Relaxed structures from a DFT study of SiH2CH3 adsorbed on Ni/Si-terminated NiSi(111) precovered with 2.6 Si per nm²

They can include metastable forms and reference structures, such as a clean host or a free molecule. Learned potentials proposed many of the starting structures, and made any amorphous part.

A slab (CH5Ni42Si52), relaxed in rev-vdW-DF2 with the first 51 atoms held:
100
Lattice="12.2077 0 0 -3.6401 9.4845 0 0 0 25" pbc="T T F"
Si 10.925 0.632 6
Si 5.643 3.794 6
Si 0.36 6.955 6
Ni 10.224 2.833 6.214
Ni 4.942 5.995 6.214
Ni -0.341 9.156 6.214
Si 5.426 0.475 6.349
Si 0.144 3.637 6.349
Si 7.069 6.798 6.349
Si 1.746 1.488 6.425
Si 8.671 4.65 6.425
Si 3.389 7.811 6.425
Ni 3.874 2.291 6.56
Ni -1.409 5.453 6.56
Ni 5.516 8.614 6.56
Si 8.455 1.331 6.774
Si 3.172 4.492 6.774
Si -2.11 7.654 6.774
Ni 6.365 2.25 7.511
Ni 1.083 5.412 7.511
Ni 8.008 8.573 7.511
Ni -0.119 1.743 7.78
Ni 6.806 4.905 7.78
Ni 1.523 8.066 7.78
Si 9.998 2.662 8.517
Si 4.716 5.824 8.517
Si -0.567 8.985 8.517
Ni 2.372 1.702 8.731
Ni 9.297 4.863 8.731
Ni 4.015 8.025 8.731
Si 6.102 0.357 8.942
Si 4.499 2.505 8.866
Si 0.82 3.518 8.942
Si -0.783 5.667 8.866
Si 7.745 6.68 8.942
Si 6.142 8.828 8.866
Ni 8.229 1.16 9.077
Ni 2.947 4.321 9.077
Ni -2.336 7.483 9.077
Si 0.603 0.2 9.291
Si 7.528 3.361 9.291
Si 2.246 6.522 9.291
Ni 10.721 1.119 10.028
Ni 5.438 4.28 10.028
Ni 0.156 7.441 10.028
Ni 4.236 0.612 10.296
Ni -1.046 3.773 10.296
Ni 5.879 6.934 10.296
Si 2.147 1.531 11.033
Si 9.072 4.692 11.033
Si 3.789 7.854 11.033
Ni 6.728 0.569 11.23
Ni 1.454 3.731 11.235
Ni 8.389 6.882 11.205
Si 8.852 1.325 11.399
Si 5.191 2.387 11.445
Si 3.586 4.517 11.431
Si -1.693 7.678 11.44
Si 6.825 8.696 11.447
Si -0.117 5.536 11.474
Ni 0.384 0.016 11.603
Ni 7.315 3.2 11.633
Ni 2.02 6.343 11.607
Si -0.285 2.228 11.787
Si 6.606 5.399 11.79
Si 1.328 8.553 11.799
Ni 9.824 3.089 12.441
Ni 4.497 6.313 12.553
Ni -0.784 9.479 12.558
Ni 3.329 2.562 12.813
Ni 4.957 8.896 12.821
Ni -1.976 5.722 12.886
Si 8.158 6.702 13.492
Si 6.549 0.344 13.559
Si 1.255 3.511 13.567
Ni 5.74 2.481 13.727
Ni 0.424 5.628 13.745
Ni 7.348 8.815 13.733
Si 9.588 1.226 14.004
Ni -0.445 1.82 13.99
Si 7.915 2.972 14.013
Si 4.319 4.355 14.027
Ni 6.495 4.996 13.997
Si 2.59 6.087 13.992
Si -0.976 7.531 14.034
Ni 1.2 8.148 14
Si -2.694 9.269 13.997
Si 4.2 0.879 14.336
Si -1.159 3.997 14.309
Si 5.819 7.199 14.341
Si 2.027 1.703 14.906
Si 8.894 4.941 14.933
Si 3.643 8.016 14.917
H 7.906 8.053 16.876
Si 9.093 5.869 17.096
H -1.723 6.419 17.157
H 6.804 6.788 17.473
C 7.828 7.183 17.544
H 9.005 4.702 18.029
H 7.997 7.521 18.578

A slab (CH5Ni42Si52), relaxed in rev-vdW-DF2 with the first 51 atoms held:
100
Lattice="12.2077 0 0 -3.6401 9.4845 0 0 0 25" pbc="T T F"
Si 10.925 0.632 6
Si 5.643 3.794 6
Si 0.36 6.955 6
Ni 10.224 2.833 6.214
Ni 4.942 5.995 6.214
Ni -0.341 9.156 6.214
Si 5.426 0.475 6.349
Si 0.144 3.637 6.349
Si 7.069 6.798 6.349
Si 1.746 1.488 6.425
Si 8.671 4.65 6.425
Si 3.389 7.811 6.425
Ni 3.874 2.291 6.56
Ni -1.409 5.453 6.56
Ni 5.516 8.614 6.56
Si 8.455 1.331 6.774
Si 3.172 4.492 6.774
Si -2.11 7.654 6.774
Ni 6.365 2.25 7.511
Ni 1.083 5.412 7.511
Ni 8.008 8.573 7.511
Ni -0.119 1.743 7.78
Ni 6.806 4.905 7.78
Ni 1.523 8.066 7.78
Si 9.998 2.662 8.517
Si 4.716 5.824 8.517
Si -0.567 8.985 8.517
Ni 2.372 1.702 8.731
Ni 9.297 4.863 8.731
Ni 4.015 8.025 8.731
Si 6.102 0.357 8.942
Si 4.499 2.505 8.866
Si 0.82 3.518 8.942
Si -0.783 5.667 8.866
Si 7.745 6.68 8.942
Si 6.142 8.828 8.866
Ni 8.229 1.16 9.077
Ni 2.947 4.321 9.077
Ni -2.336 7.483 9.077
Si 0.603 0.2 9.291
Si 7.528 3.361 9.291
Si 2.246 6.522 9.291
Ni 10.721 1.119 10.028
Ni 5.438 4.28 10.028
Ni 0.156 7.441 10.028
Ni 4.236 0.612 10.296
Ni -1.046 3.773 10.296
Ni 5.879 6.934 10.296
Si 2.147 1.531 11.033
Si 9.072 4.692 11.033
Si 3.789 7.854 11.033
Ni 6.728 0.569 11.23
Ni 1.454 3.731 11.235
Ni 8.389 6.882 11.205
Si 8.852 1.325 11.399
Si 5.191 2.387 11.445
Si 3.586 4.517 11.431
Si -1.693 7.678 11.439
Si 6.825 8.696 11.446
Si -0.117 5.536 11.474
Ni 0.385 0.016 11.603
Ni 7.315 3.2 11.633
Ni 2.02 6.343 11.607
Si -0.285 2.228 11.787
Si 6.606 5.399 11.79
Si 1.328 8.553 11.799
Ni 9.824 3.089 12.441
Ni 4.498 6.314 12.553
Ni -0.784 9.479 12.558
Ni 3.329 2.562 12.813
Ni 4.957 8.896 12.821
Ni -1.976 5.722 12.886
Si 8.158 6.702 13.491
Si 6.549 0.344 13.559
Si 1.255 3.511 13.567
Ni 5.74 2.482 13.728
Ni 0.424 5.628 13.745
Ni 7.348 8.815 13.732
Si 9.588 1.226 14.004
Ni -0.445 1.82 13.99
Si 7.915 2.972 14.013
Si 4.319 4.355 14.027
Ni 6.496 4.996 13.997
Si 2.59 6.087 13.992
Si -0.976 7.531 14.034
Ni 1.2 8.148 14
Si -2.694 9.269 13.997
Si 4.2 0.879 14.336
Si -1.158 3.997 14.308
Si 5.82 7.199 14.341
Si 2.027 1.703 14.906
Si 8.895 4.942 14.932
Si 3.644 8.016 14.916
H 7.917 8.061 16.866
Si 9.097 5.875 17.093
H -1.717 6.42 17.151
H 6.811 6.803 17.47
C 7.837 7.194 17.538
H 9.007 4.711 18.03
H 8.009 7.536 18.57

A slab (CH5Ni42Si52), relaxed in rev-vdW-DF2 with the first 51 atoms held:
100
Lattice="12.2077 0 0 -3.6401 9.4845 0 0 0 25" pbc="T T F"
Si 10.925 0.632 6
Si 5.643 3.794 6
Si 0.36 6.955 6
Ni 10.224 2.833 6.214
Ni 4.942 5.995 6.214
Ni -0.341 9.156 6.214
Si 5.426 0.475 6.349
Si 0.144 3.637 6.349
Si 7.069 6.798 6.349
Si 1.746 1.488 6.425
Si 8.671 4.65 6.425
Si 3.389 7.811 6.425
Ni 3.874 2.291 6.56
Ni -1.409 5.453 6.56
Ni 5.516 8.614 6.56
Si 8.455 1.331 6.774
Si 3.172 4.492 6.774
Si -2.11 7.654 6.774
Ni 6.365 2.25 7.511
Ni 1.083 5.412 7.511
Ni 8.008 8.573 7.511
Ni -0.119 1.743 7.78
Ni 6.806 4.905 7.78
Ni 1.523 8.066 7.78
Si 9.998 2.662 8.517
Si 4.716 5.824 8.517
Si -0.567 8.985 8.517
Ni 2.372 1.702 8.731
Ni 9.297 4.863 8.731
Ni 4.015 8.025 8.731
Si 6.102 0.357 8.942
Si 4.499 2.505 8.866
Si 0.82 3.518 8.942
Si -0.783 5.667 8.866
Si 7.745 6.68 8.942
Si 6.142 8.828 8.866
Ni 8.229 1.16 9.077
Ni 2.947 4.321 9.077
Ni -2.336 7.483 9.077
Si 0.603 0.2 9.291
Si 7.528 3.361 9.291
Si 2.246 6.522 9.291
Ni 10.721 1.119 10.028
Ni 5.438 4.28 10.028
Ni 0.156 7.441 10.028
Ni 4.236 0.612 10.296
Ni -1.046 3.773 10.296
Ni 5.879 6.934 10.296
Si 2.147 1.531 11.033
Si 9.072 4.692 11.033
Si 3.789 7.854 11.033
Ni 6.747 0.558 11.2
Ni 1.446 3.73 11.229
Ni 8.38 6.894 11.236
Si 8.871 1.356 11.439
Si 5.183 2.372 11.448
Si 3.57 4.487 11.399
Si -0.092 5.549 11.445
Si -1.695 7.682 11.433
Si 6.808 8.697 11.474
Ni 0.378 0.02 11.608
Ni 7.309 3.178 11.603
Ni 2.033 6.361 11.63
Si -0.315 2.231 11.799
Si 6.641 5.39 11.787
Si 1.321 8.56 11.789
Ni 4.541 6.252 12.441
Ni 9.78 3.157 12.559
Ni -0.784 9.48 12.562
Ni 3.315 2.574 12.823
Ni -1.953 5.725 12.812
Ni 4.948 8.884 12.886
Si 6.513 0.379 13.482
Si 1.267 3.508 13.556
Si 8.18 6.671 13.567
Ni 5.705 2.494 13.732
Ni 0.458 5.644 13.727
Ni 7.348 8.789 13.747
Si 9.588 1.211 14.026
Ni -0.441 1.825 14.001
Si 7.869 2.946 14.003
Si 4.304 4.389 14.004
Ni 6.48 4.982 13.989
Si 2.633 6.138 14.012
Si -0.961 7.517 14.027
Ni 1.214 8.162 13.997
Si -2.695 9.243 13.994
Si -1.082 4.042 14.336
Si 5.765 7.158 14.308
Si 4.187 0.88 14.361
Si 2.003 1.688 14.904
Si 8.953 4.865 14.907
Si 3.618 8.104 14.931
H 6.696 1.014 16.953
H 9.686 0.289 17.131
Si 3.638 9.124 17.064
H 5.801 8.156 17.832
C 5.381 9.17 17.767
H 2.732 8.292 17.917
H 9.013 0.124 18.775

A slab (CH5Ni42Si52), relaxed in rev-vdW-DF2 with the first 51 atoms held:
100
Lattice="12.2077 0 0 -3.6401 9.4845 0 0 0 25" pbc="T T F"
Si 10.925 0.632 6
Si 5.643 3.794 6
Si 0.36 6.955 6
Ni 10.224 2.833 6.214
Ni 4.942 5.995 6.214
Ni -0.341 9.156 6.214
Si 5.426 0.475 6.349
Si 0.144 3.637 6.349
Si 7.069 6.798 6.349
Si 1.746 1.488 6.425
Si 8.671 4.65 6.425
Si 3.389 7.811 6.425
Ni 3.874 2.291 6.56
Ni -1.409 5.453 6.56
Ni 5.516 8.614 6.56
Si 8.455 1.331 6.774
Si 3.172 4.492 6.774
Si -2.11 7.654 6.774
Ni 6.365 2.25 7.511
Ni 1.083 5.412 7.511
Ni 8.008 8.573 7.511
Ni -0.119 1.743 7.78
Ni 6.806 4.905 7.78
Ni 1.523 8.066 7.78
Si 9.998 2.662 8.517
Si 4.716 5.824 8.517
Si -0.567 8.985 8.517
Ni 2.372 1.702 8.731
Ni 9.297 4.863 8.731
Ni 4.015 8.025 8.731
Si 6.102 0.357 8.942
Si 4.499 2.505 8.866
Si 0.82 3.518 8.942
Si -0.783 5.667 8.866
Si 7.745 6.68 8.942
Si 6.142 8.828 8.866
Ni 8.229 1.16 9.077
Ni 2.947 4.321 9.077
Ni -2.336 7.483 9.077
Si 0.603 0.2 9.291
Si 7.528 3.361 9.291
Si 2.246 6.522 9.291
Ni 10.721 1.119 10.028
Ni 5.438 4.28 10.028
Ni 0.156 7.441 10.028
Ni 4.236 0.612 10.296
Ni -1.046 3.773 10.296
Ni 5.879 6.934 10.296
Si 2.147 1.531 11.033
Si 9.072 4.692 11.033
Si 3.789 7.854 11.033
Ni 6.728 0.569 11.229
Ni 1.455 3.732 11.235
Ni 8.389 6.881 11.2
Si 8.852 1.325 11.399
Si 5.191 2.388 11.445
Si 3.588 4.521 11.433
Si -1.694 7.679 11.438
Si 6.825 8.695 11.448
Si -0.117 5.536 11.474
Ni 0.384 0.016 11.603
Ni 7.315 3.2 11.63
Ni 2.021 6.343 11.608
Si -0.284 2.228 11.787
Si 6.604 5.399 11.79
Si 1.327 8.554 11.799
Ni 9.824 3.09 12.441
Ni 4.498 6.319 12.562
Ni -0.785 9.48 12.559
Ni 3.33 2.563 12.812
Ni 4.958 8.896 12.823
Ni -1.977 5.722 12.886
Si 8.156 6.702 13.482
Si 6.55 0.346 13.556
Si 1.255 3.51 13.567
Ni 5.741 2.483 13.727
Ni 0.423 5.627 13.746
Ni 7.347 8.816 13.732
Si 9.587 1.227 14.004
Ni -0.445 1.82 13.989
Si 7.916 2.976 14.012
Si 4.322 4.355 14.027
Ni 6.497 5 13.997
Si 2.588 6.081 13.994
Si -0.977 7.534 14.025
Ni 1.202 8.148 14.001
Si -2.696 9.268 14.003
Si 4.201 0.88 14.336
Si -1.159 3.996 14.307
Si 5.83 7.202 14.362
Si 2.028 1.703 14.906
Si 8.902 4.943 14.93
Si 3.646 8.011 14.904
H 8.324 7.326 16.962
Si 8.929 5.961 17.064
H -0.882 6.652 17.111
C -1.529 6.032 17.749
H -1.09 5.025 17.802
H 8.046 5.114 17.926
H -1.535 6.464 18.761

A slab (CH5Ni42Si52), relaxed in rev-vdW-DF2 with the first 51 atoms held:
100
Lattice="12.2077 0 0 -3.6401 9.4845 0 0 0 25" pbc="T T F"
Si 10.925 0.632 6
Si 5.643 3.794 6
Si 0.36 6.955 6
Ni 10.224 2.833 6.214
Ni 4.942 5.995 6.214
Ni -0.341 9.156 6.214
Si 5.426 0.475 6.349
Si 0.144 3.637 6.349
Si 7.069 6.798 6.349
Si 1.746 1.488 6.425
Si 8.671 4.65 6.425
Si 3.389 7.811 6.425
Ni 3.874 2.291 6.56
Ni -1.409 5.453 6.56
Ni 5.516 8.614 6.56
Si 8.455 1.331 6.774
Si 3.172 4.492 6.774
Si -2.11 7.654 6.774
Ni 6.365 2.25 7.511
Ni 1.083 5.412 7.511
Ni 8.008 8.573 7.511
Ni -0.119 1.743 7.78
Ni 6.806 4.905 7.78
Ni 1.523 8.066 7.78
Si 9.998 2.662 8.517
Si 4.716 5.824 8.517
Si -0.567 8.985 8.517
Ni 2.372 1.702 8.731
Ni 9.297 4.863 8.731
Ni 4.015 8.025 8.731
Si 6.102 0.357 8.942
Si 4.499 2.505 8.866
Si 0.82 3.518 8.942
Si -0.783 5.667 8.866
Si 7.745 6.68 8.942
Si 6.142 8.828 8.866
Ni 8.229 1.16 9.077
Ni 2.947 4.321 9.077
Ni -2.336 7.483 9.077
Si 0.603 0.2 9.291
Si 7.528 3.361 9.291
Si 2.246 6.522 9.291
Ni 10.721 1.119 10.028
Ni 5.438 4.28 10.028
Ni 0.156 7.441 10.028
Ni 4.236 0.612 10.296
Ni -1.046 3.773 10.296
Ni 5.879 6.934 10.296
Si 2.147 1.531 11.033
Si 9.072 4.692 11.033
Si 3.789 7.854 11.033
Ni 6.728 0.569 11.229
Ni 1.455 3.732 11.236
Ni 8.389 6.881 11.2
Si 8.852 1.325 11.4
Si 5.19 2.388 11.445
Si 3.588 4.521 11.433
Si -1.694 7.679 11.438
Si 6.825 8.695 11.448
Si -0.117 5.536 11.474
Ni 0.384 0.016 11.603
Ni 7.315 3.2 11.63
Ni 2.02 6.343 11.608
Si -0.284 2.228 11.787
Si 6.604 5.399 11.789
Si 1.327 8.554 11.799
Ni 9.824 3.09 12.441
Ni 4.498 6.319 12.562
Ni -0.785 9.48 12.559
Ni 3.329 2.563 12.812
Ni 4.957 8.897 12.823
Ni -1.978 5.722 12.886
Si 8.156 6.702 13.482
Si 6.549 0.346 13.556
Si 1.254 3.51 13.568
Ni 5.74 2.483 13.727
Ni 0.423 5.628 13.747
Ni 7.347 8.817 13.732
Si 9.587 1.227 14.004
Ni -0.445 1.821 13.99
Si 7.915 2.977 14.012
Si 4.321 4.355 14.027
Ni 6.496 5 13.997
Si 2.588 6.082 13.994
Si -0.977 7.534 14.025
Ni 1.201 8.149 14.001
Si -2.696 9.269 14.003
Si 4.2 0.88 14.336
Si -1.161 3.997 14.308
Si 5.829 7.203 14.361
Si 2.028 1.704 14.907
Si 8.9 4.943 14.932
Si 3.646 8.011 14.904
H 8.301 7.326 16.956
Si 8.913 5.965 17.065
H -0.904 6.673 17.125
H -1.104 5.046 17.817
C -1.55 6.049 17.759
H 8.029 5.114 17.923
H -1.565 6.482 18.77
